Crystal & Case & Method & Remark & q for E_VBM ≤ E_F ≤ E_CBM in a-Si3N4 [e] \\
\hline
N dangling bond (backed by two Si) with added H near the interface of SiO2 on Si3N4 & within non-crystalline Si3N4, 0.4 Å from interface no. 1 & HISS & one site in one model; shallow levels aren't counted; a lower structure may be missing & 0.00 \\